- Cu₃O₂F₂ in P2₁/c, (010) facet, 12.0 Å film: r2SCAN+D3(BJ)-ATM electron affinity 5.22 eV
- AlGa₆YN₈ in P4̄2m, neutral Al-on-Ga antisite defect (site 1 of 3), 32-atom cell, from the pure elements: PET-MAD-S 1.6 (machine-learned potential) ΔE_f -1.89 eV
- SnY₅Se₄ in I4/m: r2SCAN enthalpy of formation -1.83 eV/atom
- InSbSe in Pm, ultrathin sheet, 1 layer: PBEsol+D3 calculated smallest valence-to-conduction band gap at the same k-point 1.756 eV
- L12-ordered Cu₃Ag, (111) facet, 4.3 Å film: HSE06 DOS near E_F (about ±0.2 eV) 0.284 states/eV per atom
- Zn₄Pt₂Rh in I4/mmm: PBEsol DOS near E_F (about ±0.4 eV) 0.282 states/eV per atom
- YbB6 in Pm-3m, (110) surface, 5.8 Å film: r2SCAN surface energy 3.21 J/m²
- Ir₂Ru₃ in P6̄m2, Au substitutional on Ir (site 1 of 2), 25% Au: vdW-DF DOS near E_F (about ±0.4 eV) 0.975 states/eV per atom
- CaH₄SeO₆ in C2/c: PBEsol onset energy of strong light absorption (abs. coeff. 10/μm) 4.902 eV, R at 589 nm 7.817 %, index of refraction at 589 nm 1.776, imaginary part of the refractive index at 589 nm 0.000, index of refraction at 193 nm 1.827, imaginary part of the refractive index at 193 nm 0.322
- Si₈C₇Ge in F4̄3m, neutral C-on-Si antisite defect (4-fold site), 64-atom cell: r2SCAN avg. 1NN radial relaxation around the defect (+ outward, − inward) -0.196 angstrom, max. displacement of host atoms 0.196 angstrom
- Ga₂Co₂Sr in I4/mmm, (100) facet, 4.1 Å film: r2SCAN DOS near E_F (about ±0.2 eV) 0.522 states/eV per atom, largest atomic spin magnetic moment 1.807 μ_B
- Ni₃Rh₄Ge in I4/mmm, (100) facet, 3.8 Å film: PBEsol work function Φ 5.04 eV
- TaRh3 in P63/mmc, (0001) surface, 19.9 Å film: BEEF-vdW (remark: doubtful: it includes the strain energy of another functional's geometry) surface energy 2.43 J/m²
- V₃TaTi₄N₄ in I4mm: r2SCAN mean atomic volume 11.5 A^3/atom
- Ni₂Co₂Fe in I4mm, (110) facet, 7.0 Å film: HSE06 calculated band gap 0.00 eV
- TaMo3Se6Te2 in P1, neutral Mo interstitial, 24-atom cell, from the pure elements: LDA (remark: doubtful: it includes the strain energy of another functional's geometry) ΔE_f 1.59 eV